compound & symmetry & case & observed & theory & remark & result \\
\hline
rhombohedral Cd$_{2}$AlIn$_{3}$O$_{8}$ & No. 166 & - & - & DFT-r2SCAN & - & V/N 13.0 Å^3/atom \\
V4W3Mn & P4/mmm & - & - & DFT-PBEsol & without LO-TO splitting & highest phonon wavenumber at q = 0 (without LO–TO splitting) 349 cm⁻¹ \\
WIrRh & - & (010)-oriented slab, about 9 Å thick (on the ordered crystal's own axes), with Co for the outermost Ir & - & DFT-PBEsol & - & net spin moment 0.22 Bohr magnetons per atom \\
TiS2I2 & - & V substituting for Ti in a sheet, 1 in 8 & - & DFT-r2SCAN & - & ionization potential 6.10 eV \\
trigonal BaZn$_{2}$Sb$_{2}$(11-20) slab & No. 164 & 9.1 Å film & - & DFT-PBEsol & - & specific surface energy 0.44 J m⁻² \\
monoclinic Ta$_{5}$Bi & No. 10 & - & - & DFT-PBEsol & - & V/N 18.6 Å^3/atom \\
tetragonal TaIr$_{2}$Cu & No. 139 & neutral $\mathrm{Va_{Ir}}$ defect, 32-atom cell & - & DFT-PBEsol & - & electronic density of states near the Fermi level (within about 0.4 eV) 0.606 states/eV per atom \\
Co4Ni3 & P63/m & neutral Ni-on-Co antisite (next to 7 Co and 5 Ni), 28-atom cell, Ni-rich & - & DFT-HSE06 & doubtful: it includes the strain energy of another functional's geometry & defect formation energy -0.88 eV \\
monoclinic Hf$_{2}$VSnS$_{8}$ & No. 10 & free-standing 2D crystal, 1 layer & - & vdW-DF-C09 & - & computed VBM–CBM gap 0.00 eV \\
TiMo$_{4}$S$_{8}$Se$_{2}$ & - & neutral $\mathrm{Se_{Mo}}$ defect (site 3 of 4) in a sheet, 30-atom cell & - & DFT-r2SCAN & - & out-of-plane distance between the outermost atoms 3.415 Å; mean radial displacement of the defect's first coordination shell (positive outward) 0.126 Å; maximum host-atom displacement Δr$_{max}$ 0.206 Å \\
trigonal IrCu$_{3}$Al$_{6}$ & No. 156 & - & - & DFT-r2SCAN & - & formation energy per atom -0.45 eV/atom \\
orthorhombic MgZn$_{4}$Se$_{4}$Te(010) slab & No. 44 & 4.1 Å film & - & HSE12 & - & computed E$_{g}$^dir 3.272 eV \\
monoclinic La$_{5}$NO$_{2}$S$_{4}$ & No. 12 & - & - & BEEF-vdW & doubtful: it includes the strain energy of another functional's geometry & formation energy per atom -2.61 eV/atom \\
monoclinic Hf$_{2}$Sn$_{2}$S$_{5}$Se$_{3}$ & No. 6 & $\mathrm{Cl_{S}}$ defect (site 2 of 5), 1 in 10 & - & r2SCAN+D3(BJ) & - & cell parameter a 6.377 Å; lattice parameter b 3.695 Å; lattice constant c 12.20 Å; average of the 3 shortest interatomic distances from the doping site 2.669 Å; atomic volume change ΔΩ/Ω$_{0}$ -0.603 % \\
orthorhombic Ba$_{3}$Ge$_{2}$Si$_{2}$ & No. 71 & $\mathrm{Al_{Si}}$ defect, 1 in 10 & - & DFT-r2SCAN & doubtful: the cells may differ in a second way, such as a distortion that only some of them made, so their differences needn't come from the stated change & substitution energy -0.20 eV \\
cubic SrAuP & No. 198 & $\mathrm{K_{Sr}}$ defect, 1 in 8 & - & DFT-r2SCAN & - & cell parameter a 6.613 Å; average of the 11 shortest interatomic distances from the doping site 3.419 Å; atomic volume change ΔΩ/Ω$_{0}$ -0.229 % \\
tetragonal UNI & No. 129 & free-standing 2D crystal, 1 layer & - & r2SCAN+D3(BJ) & - & cleavage energy E$_{cl}$ 0.31 J m⁻² \\
trigonal V$_{2}$CoNi$_{2}$Si$_{4}$ & No. 156 & - & - & DFT-PBEsol & - & cell parameter a 3.765 Å; lattice constant c 9.689 Å \\
α-PbO$_{2}$ & No. 60 & $\mathrm{Gd_{Pb}}$ defect, 1 in 8 & undoped PbO2 (β, P42/mnm): optical gap 1.7 eV & DFT-HSE06 & - & computed largest spacing between adjacent energy levels near the Fermi level 0.396 eV; computed energy gap between occupied and unoccupied states 0.396 eV; cell spin magnetic moment 6 Bohr magnetons; largest atomic spin magnetic moment 6.899 Bohr magnetons \\
tetragonal CdHg$_{3}$Se$_{4}$ & No. 121 & $\mathrm{Ga_{Cd}}$ defect, 1 in 4 & - & optB88-vdW & doubtful: it includes the strain energy of another functional's geometry & substitution energy 0.13 eV \\
monoclinic Zr$_{2}$NbSnS$_{6}$Te$_{2}$ & No. 8 & - & - & r2SCAN+D3(BJ) & - & ρ 4.756 g cm⁻³; average nearest-neighbor distance ⟨d$_{NN}$⟩ 2.567 Å; cell parameter a 25.18 Å; lattice parameter b 3.693 Å; lattice constant c 6.546 Å; conventional-cell β 105.1 deg \\
orthorhombic YMnFeGe$_{2}$ & No. 22 & - & - & DFT-PBEsol & - & electronic density of states near the Fermi level (within about 0.4 eV) 0.631 states/eV per atom; spin polarisation in the vicinity of the Fermi level -21.95 %; largest atomic spin magnetic moment 2.232 Bohr magnetons; mixing energy relative to YMn$_{2}$Ge$_{2}$ and YFe$_{2}$Ge$_{2}$ in the I4/mmm structure -12.47 meV atom⁻¹ \\
MgCdSeTe & Cc & (010) surface, 13.2 Å film & - & DFT-HSE06 & - & specific surface energy 0.31 J m⁻² \\
Sc2PdCu & P4/mmm & (110) surface, 9.2 Å film & - & r2SCAN+SOC & - & specific surface energy 1.34 J m⁻² \\